At the transition-state theory on optB88-vdW//r2SCAN+rVV10 level, the reaction Ru(tmm)(CO)3 → RuC7H6O3(NH2)* (in which the surface's Si-N bond parts, with what it took from the surface in brackets; Ru(tmm)(CO)3 = tricarbonyl(trimethylenemethane)ruthenium) on amorphous Si3N4 with 4.3 NH2 and 4.3 NH per nm² (1.16 nm² cell, gas at 10 Pa) (remark: r2SCAN+rVV10 missed its lab check on sticking probabilities; its edge-sharing tetrahedra may be unusually reactive; one patch of a glass that a learned potential made; the product can fall back, so it assumes a further step that takes 1 s; the slab has a lower form; with estimated vibrations) shows a log10 of the site-normalized net reaction rate in s⁻¹ at 150 °C, with competing channels neglected of -13.2, a log10 of the site-normalized net reaction rate in s⁻¹ at 250 °C, with competing channels neglected of -11.2, a log10 of the site-normalized net reaction rate in s⁻¹ at 350 °C, with competing channels neglected of -10.8 and a log10 of the site-normalized net reaction rate in s⁻¹ at 450 °C, with competing channels neglected of -11.4.
At the transition-state theory on rev-vdW-DF2//r2SCAN+rVV10 level, the reaction AlEt3 → AlEt2* + Et* (AlEt3 = triethylaluminium) at a full inhibitor layer of (dimethylamino)trimethylsilane (bound by SiMe3(NMe2) → SiC5H14N* + ½ H2; 2.0 per nm²), less one molecule per cell, on clean Mo(110) surface (1.54 nm² periodic slab, gas held at 10 Pa) (remark: not checked against measurements; the product can fall back, so it assumes a further step that takes 1 s; with estimated vibrations) shows a log10 of the site-normalized net reaction rate in s⁻¹ at 150 °C, with competing channels neglected of 4.2, a log10 of the site-normalized net reaction rate in s⁻¹ at 250 °C, with competing channels neglected of 3.8 and a log10 of the site-normalized net reaction rate in s⁻¹ at 350 °C, with competing channels neglected of 3.3.
According to transition-state theory on r2SCAN+rVV10, the reaction Hf(NMe2)4 → HfC8H24N4(H2)* (in which the surface's O-H bond parts, with what it took from the surface in brackets; Hf(NMe2)4 = tetrakis(dimethylamido)hafnium) on W native oxide, modeled as a-WO3 with 4.1 OH/nm² (1.46 nm² periodic slab, gas held at 10 Pa) (remark: this method missed its lab check on sticking probabilities; no saddle was found; one patch of a glass that a learned potential made; the product can fall back, so it assumes a further step that takes 1 s) has a log10 of the site-normalized net reaction rate in s⁻¹ at 150 °C, with competing channels neglected of 4.1, a log10 of the site-normalized net reaction rate in s⁻¹ at 250 °C, with competing channels neglected of 4.1, a log10 of the site-normalized net reaction rate in s⁻¹ at 350 °C, with competing channels neglected of 4.0 and a log10 of the site-normalized net reaction rate in s⁻¹ at 450 °C, with competing channels neglected of 3.5.
According to transition-state theory on rev-vdW-DF2//r2SCAN+rVV10, the reaction [C4H9O]* + Ru(tmm)(CO)3 → [C4H9O]Ru(tmm)(CO)2* + CO (Ru(tmm)(CO)3 = tricarbonyl(trimethylenemethane)ruthenium) at a full inhibitor layer of butanal (bound by butanal + H* → C4H9O*; 3.0 per nm²) on hydroxylated monoclinic ZrO2 (-111) surface with a bridging OH density of 4.5 nm⁻² (1.33 nm² periodic slab, gas held at 10 Pa) (remark: not checked against measurements; an unconfirmed saddle; the separated products may be too high; with estimated vibrations) has a log10 of the site-normalized net reaction rate in s⁻¹ at 150 °C, with competing channels neglected of -21.6, a log10 of the site-normalized net reaction rate in s⁻¹ at 250 °C, with competing channels neglected of -17.5 and a log10 of the site-normalized net reaction rate in s⁻¹ at 350 °C, with competing channels neglected of -14.8.
According to transition-state theory on HSE06-D3(BJ)//r2SCAN+rVV10, the reaction O-H* + MoOCl4 → O-MoOCl3* + HCl at a full inhibitor layer of butylphosphonic acid (bound by BuPO3H2 + OH* → PC4H10O3* + H2O; 3.4 per nm²) on amorphous SiO2 with 4.1 OH/nm² (1.45 nm² periodic slab, gas held at 10 Pa) (remark: not checked against measurements; from a constrained structure, not a true saddle; one patch of a glass that a learned potential made; the slab has a lower form; the true top may be higher; with estimated vibrations) has a log10 of the site-normalized net reaction rate in s⁻¹ at 250 °C, with competing channels neglected of -23.2, a log10 of the site-normalized net reaction rate in s⁻¹ at 400 °C, with competing channels neglected of -18.3 and a log10 of the site-normalized net reaction rate in s⁻¹ at 550 °C, with competing channels neglected of -15.1.
At the transition-state theory on rev-vdW-DF2//r2SCAN+rVV10 level, the reaction HfCl4 → HfCl3* + Cl* at a full inhibitor layer of ethanol (bound by EtOH → C2H5O* + ½ H2; 6.7 per nm²) on clean W(110) surface (1.48 nm² periodic slab, gas held at 10 Pa) (remark: not checked against measurements; a product has no bond to the surface, and might desorb; from a constrained structure, not a true saddle; includes a rearrangement of the surface; the inhibitors move aside, over an unknown barrier; the top may be a constrained point on the way into the layer; with estimated vibrations) shows a log10 of the site-normalized net reaction rate in s⁻¹ at 150 °C, with competing channels neglected of -13.0, a log10 of the site-normalized net reaction rate in s⁻¹ at 250 °C, with competing channels neglected of -10.6 and a log10 of the site-normalized net reaction rate in s⁻¹ at 350 °C, with competing channels neglected of -8.9.
At the transition-state theory on optB88-vdW//r2SCAN+rVV10 level, the reaction HfCl4 → HfCl3* + Cl* at a full inhibitor layer of acetylacetone (enol) (bound by Hacac → C5H7O2* + ½ H2; 2.4 per nm²), less one molecule per cell, on clean Pt(111) surface (1.67 nm² periodic slab, gas held at 10 Pa) (remark: not checked against measurements; from a constrained structure, not a true saddle; the product can fall back, so it assumes a further step that takes 1 s; with estimated vibrations) shows a log10 of the site-normalized net reaction rate in s⁻¹ at 150 °C, with competing channels neglected of -3.9, a log10 of the site-normalized net reaction rate in s⁻¹ at 250 °C, with competing channels neglected of -2.9 and a log10 of the site-normalized net reaction rate in s⁻¹ at 350 °C, with competing channels neglected of -2.4.
According to transition-state theory on r2SCAN+rVV10, the reaction RuCpEt(CO)2 → C9H9O2Ru* + H* (by C-H scission; RuCpEt(CO)2 = dicarbonyl(cyclopentadienyl)(ethyl)ruthenium) on Cu2O(100) with bridging OH at an areal density of 5.6/nm², standing in for copper's native oxide (1.43 nm² periodic slab, gas held at 10 Pa) (remark: this method missed its lab check on sticking probabilities; a by-product's leaving isn't counted; the product can fall back, so it assumes a further step that takes 1 s; with estimated vibrations) has a log10 of the site-normalized net reaction rate in s⁻¹ at 150 °C, with competing channels neglected of -8.0, a log10 of the site-normalized net reaction rate in s⁻¹ at 250 °C, with competing channels neglected of -6.8, a log10 of the site-normalized net reaction rate in s⁻¹ at 350 °C, with competing channels neglected of -7.3 and a log10 of the site-normalized net reaction rate in s⁻¹ at 450 °C, with competing channels neglected of -8.2.
According to transition-state theory on r2SCAN+rVV10, the reaction AcOH → OAc* + H* (by O-H scission; AcOH = acetic acid) on clean Co(0001) surface (0.84 nm² periodic slab, gas held at 10 Pa) (remark: this method missed its lab check on sticking probabilities; assumes that the H is carried off) has a log10 of the site-normalized net reaction rate in s⁻¹ at 150 °C, with competing channels neglected of 4.5, a log10 of the site-normalized net reaction rate in s⁻¹ at 250 °C, with competing channels neglected of 4.5, a log10 of the site-normalized net reaction rate in s⁻¹ at 350 °C, with competing channels neglected of 4.4 and a log10 of the site-normalized net reaction rate in s⁻¹ at 450 °C, with competing channels neglected of 4.4.
At the transition-state theory on optB88-vdW//r2SCAN+rVV10 level, the reaction [C6H6N]* + HfCp(NMe2)3 → NMe2* + [C6H6N]Hf(C5H5)(NMe2)2 (HfCp(NMe2)3 = (cyclopentadienyl)tris(dimethylamido)hafnium) at a full inhibitor layer of aniline (bound by aniline + OH* → C6H6N* + H2O; 4.2 per nm²) on amorphous HfO2 with 6.7 OH/nm² (1.19 nm² periodic slab, gas held at 10 Pa) (remark: not checked against measurements; from a constrained structure, not a true saddle; one patch of a glass that a learned potential made; the final products' energy is unknown; with estimated vibrations) shows a log10 of the site-normalized net reaction rate in s⁻¹ at 150 °C, with competing channels neglected of -38.2, a log10 of the site-normalized net reaction rate in s⁻¹ at 250 °C, with competing channels neglected of -32.3 and a log10 of the site-normalized net reaction rate in s⁻¹ at 350 °C, with competing channels neglected of -28.3.
At the transition-state theory on optB88-vdW//r2SCAN+rVV10 level, the reaction C11H19O2* + H2 → Hthd + H* at a full inhibitor layer of 2,2,6,6-tetramethyl-3,5-heptanedione (enol) (bound by Hthd → C11H19O2* + ½ H2; 1.3 per nm²) on clean Cu(111) surface (1.48 nm² periodic slab, gas held at 10 Pa) (remark: r2SCAN+rVV10 missed its lab check on layers' densities and losses) shows a log10 of the site-normalized net reaction rate in s⁻¹ at 150 °C, with competing channels neglected of -1.9, a log10 of the site-normalized net reaction rate in s⁻¹ at 250 °C, with competing channels neglected of -0.9, a log10 of the site-normalized net reaction rate in s⁻¹ at 350 °C, with competing channels neglected of -0.3 and a log10 of the site-normalized net reaction rate in s⁻¹ at 450 °C, with competing channels neglected of 0.1.
At the transition-state theory on optB88-vdW//r2SCAN+rVV10 level, the reaction N-H* + MoO2Br2 → N-MoO2Br* + HBr on AlN(0001) with three NH2 and one NH3 per four surface Al atoms (1.00 nm² periodic slab, gas held at 10 Pa) (remark: r2SCAN+rVV10 missed its lab check on sticking probabilities; includes a surface proton's move; the adsorbed by-product has given its proton to another atom; the polar slab has an unscreened field) shows a log10 of the site-normalized net reaction rate in s⁻¹ at 150 °C, with competing channels neglected of 0.4, a log10 of the site-normalized net reaction rate in s⁻¹ at 250 °C, with competing channels neglected of 0.2, a log10 of the site-normalized net reaction rate in s⁻¹ at 350 °C, with competing channels neglected of 0.0 and a log10 of the site-normalized net reaction rate in s⁻¹ at 450 °C, with competing channels neglected of -0.1.
At the transition-state theory on optB88-vdW//r2SCAN+rVV10 level, the reaction Hf(OtBu)4 → Hf(OtBu)3* + OtBu* (Hf(OtBu)4 = tetrakis(tert-butoxo)hafnium) on bare TiSi2(001) in the C54 phase (1.57 nm² periodic slab, gas held at 10 Pa) (remark: r2SCAN+rVV10 missed its lab check on sticking probabilities; the product can fall back, so it assumes a further step that takes 1 s; the saddle may be that of another motion; the slab has a lower form) shows a log10 of the site-normalized net reaction rate in s⁻¹ at 150 °C, with competing channels neglected of 1.3, a log10 of the site-normalized net reaction rate in s⁻¹ at 250 °C, with competing channels neglected of 1.5, a log10 of the site-normalized net reaction rate in s⁻¹ at 350 °C, with competing channels neglected of 1.6 and a log10 of the site-normalized net reaction rate in s⁻¹ at 450 °C, with competing channels neglected of 1.6.
According to transition-state theory on rev-vdW-DF2//r2SCAN+rVV10, the reaction O-H* + Ru(tmm)(CO)3 → O-Ru(CO)3(tmm·H)* (Ru(tmm)(CO)3 = tricarbonyl(trimethylenemethane)ruthenium) at a full inhibitor layer of acetic acid (bound by AcOH + OH* → C2H3O2* + H2O; 3.9 per nm²), less one molecule per cell, on amorphous Ta2O5 with 4.7 OH/nm² (1.27 nm² periodic slab, gas held at 10 Pa) (remark: not checked against measurements; one patch of a glass that a learned potential made; the product can fall back, so it assumes a further step that takes 1 s; the slab has a lower form; with estimated vibrations) has a log10 of the site-normalized net reaction rate in s⁻¹ at 150 °C, with competing channels neglected of -8.8, a log10 of the site-normalized net reaction rate in s⁻¹ at 250 °C, with competing channels neglected of -9.9 and a log10 of the site-normalized net reaction rate in s⁻¹ at 350 °C, with competing channels neglected of -10.6.
At the transition-state theory on r2SCAN+rVV10 level, the reaction [C2H2O2]H* + RuO4 → [C2H2O2]ORuO2(OH)* at a full inhibitor layer of acetic acid (bound by AcOH → C2H3O2* + ½ H2; 7.6 per nm²) on clean Ru(0001) surface (1.57 nm² periodic slab, gas held at 10 Pa) (remark: not checked against measurements; each molecule is taken to wait as the bound ion; from a constrained structure, not a true saddle; the adsorbed precursor is ionized, so this holds only at about one per cell; the product can fall back, so it assumes a further step that takes 1 s; with estimated vibrations) shows a log10 of the site-normalized net reaction rate in s⁻¹ at 150 °C, with competing channels neglected of -4.2, a log10 of the site-normalized net reaction rate in s⁻¹ at 250 °C, with competing channels neglected of -2.6 and a log10 of the site-normalized net reaction rate in s⁻¹ at 350 °C, with competing channels neglected of -3.9.
At the transition-state theory on r2SCAN+rVV10 level, the reaction MoCl5 → MoCl4* + Cl* at a full inhibitor layer of trichloro(propyl)silane (bound by Si(nPr)Cl3 → SiC3H7Cl2* + Cl*; 1.7 per nm²), less one molecule per cell, on pristine TiN(100) (1.78 nm² periodic slab, gas held at 10 Pa) (remark: not checked against measurements; an unconfirmed saddle; its electronic state is in doubt; the product can fall back, so it assumes a further step that takes 1 s; with estimated vibrations) shows a log10 of the site-normalized net reaction rate in s⁻¹ at 250 °C, with competing channels neglected of -0.7, a log10 of the site-normalized net reaction rate in s⁻¹ at 400 °C, with competing channels neglected of -0.4 and a log10 of the site-normalized net reaction rate in s⁻¹ at 550 °C, with competing channels neglected of -0.2.
According to transition-state theory on r2SCAN+rVV10, the reaction O-H* + Ti(NMe2)4 → O-Ti(NMe2)3* + HNMe2 (Ti(NMe2)4 = tetrakis(dimethylamido)titanium) at a full inhibitor layer of butanethiol (bound by BuSH + OH* → C4H9S* + H2O; 2.7 per nm²) on amorphous TiO2 with 4.1 OH per nm² (1.46 nm² cell, gas at 10 Pa) (remark: not checked against measurements; a lower path may exist; a surface atom is drawn up, over an unknown barrier; from a constrained structure, not a true saddle; one patch of a glass that a learned potential made; the separated products may be too high; the top may be a constrained point on the way into the layer; with estimated vibrations) has a log10 of the site-normalized net reaction rate in s⁻¹ at 150 °C, with competing channels neglected of -3.8, a log10 of the site-normalized net reaction rate in s⁻¹ at 250 °C, with competing channels neglected of -4.5 and a log10 of the site-normalized net reaction rate in s⁻¹ at 350 °C, with competing channels neglected of -4.9.
According to transition-state theory on HSE06-D3(BJ)//r2SCAN+rVV10, the reaction Si-H* + SiMe3(NMe2) → Si-SiMe3* + HNMe2 (SiMe3(NMe2) = (dimethylamino)trimethylsilane) on 2×1 reconstruction of Si(100) with one NH2 and one H coadsorbed on each dimer and NH2 at the same end of every dimer in a row (1.18 nm² periodic slab, gas held at 10 Pa) (remark: r2SCAN+rVV10 missed its lab check on sticking probabilities; a higher saddle may lie on the way; the saddle covers only part of the step; with estimated vibrations) has a log10 of the site-normalized net reaction rate in s⁻¹ at 150 °C, with competing channels neglected of -13.6, a log10 of the site-normalized net reaction rate in s⁻¹ at 250 °C, with competing channels neglected of -11.7, a log10 of the site-normalized net reaction rate in s⁻¹ at 350 °C, with competing channels neglected of -10.3 and a log10 of the site-normalized net reaction rate in s⁻¹ at 450 °C, with competing channels neglected of -9.3.
According to transition-state theory on optB88-vdW//r2SCAN+rVV10, the reaction N-H* + MoF6 → N-MoF5* + HF on amorphous Si2N2O with 1.7 NH2, 3.4 OH and 3.4 NH per nm² (1.18 nm² cell, gas at 10 Pa) (remark: r2SCAN+rVV10 missed its lab check on sticking probabilities; includes a surface proton's move; its edge-sharing tetrahedra may be unusually reactive; one patch of a glass that a learned potential made; other bonds change too; the adsorbed by-product has given its proton to another atom; the slab has a lower form; with estimated vibrations) has a log10 of the site-normalized net reaction rate in s⁻¹ at 150 °C, with competing channels neglected of -1.1, a log10 of the site-normalized net reaction rate in s⁻¹ at 250 °C, with competing channels neglected of -1.2, a log10 of the site-normalized net reaction rate in s⁻¹ at 350 °C, with competing channels neglected of -1.2 and a log10 of the site-normalized net reaction rate in s⁻¹ at 450 °C, with competing channels neglected of -1.2.
According to transition-state theory on HSE06-D3(BJ)//r2SCAN+rVV10, the reaction C6H5O* + H* → phenol at a full inhibitor layer of phenol (bound by phenol + OH* → C6H5O* + H2O; 3.6 per nm²) on amorphous Al2O3 with 7.2 OH/nm² (1.11 nm² periodic slab model) (remark: r2SCAN+rVV10 missed its lab check on layers' densities and losses; one patch of a glass that a learned potential made; the loss may only thin the layer; the slab has a lower form) has a log10 of the site-normalized net reaction rate in s⁻¹ at 150 °C, with competing channels neglected of 3.7, a log10 of the site-normalized net reaction rate in s⁻¹ at 250 °C, with competing channels neglected of 6.4, a log10 of the site-normalized net reaction rate in s⁻¹ at 350 °C, with competing channels neglected of 8.1 and a log10 of the site-normalized net reaction rate in s⁻¹ at 450 °C, with competing channels neglected of 8.9.
At the transition-state theory on optB88-vdW//r2SCAN+rVV10 level, the reaction O-H* + MoOCl4 → O-MoCl4(OH)* on 4H-SiC(0001), with one OH on each top Si atom (0.98 nm² cell, gas at 10 Pa) (remark: r2SCAN+rVV10 missed its lab check on sticking probabilities; a lower path may exist; an electron probably moves on adsorption; on the hexagonally stacked one of this polytype's two terraces; the product can fall back, so it assumes a further step that takes 1 s; with estimated vibrations) shows a log10 of the site-normalized net reaction rate in s⁻¹ at 150 °C, with competing channels neglected of -20.8, a log10 of the site-normalized net reaction rate in s⁻¹ at 250 °C, with competing channels neglected of -19.6, a log10 of the site-normalized net reaction rate in s⁻¹ at 350 °C, with competing channels neglected of -18.8 and a log10 of the site-normalized net reaction rate in s⁻¹ at 450 °C, with competing channels neglected of -18.2.